Compound, Symmetry, System, Method, Ring oscillator stage delay [ps], Ring oscillator energy per stage per cycle [fJ]
Pb2Se5, P21212, "level: amset-hse06, length: 12, thickness: 3, oxide: 0.7, gates: 2, supply: 0.6, off: -8", "DEVSIM and ngspice, from AMSET on HSE06's bands", 7.5, 2.66